{"compound": "gaseous SnMe3(NC4H8)⁻", "system": "doublet, anion of: trimethyl(pyrrolidino)tin", "method": "ωB97X-D3(BJ)", "remark": "the ion is at best metastable", "maximum C–Sn–N valence angle [°]": 168}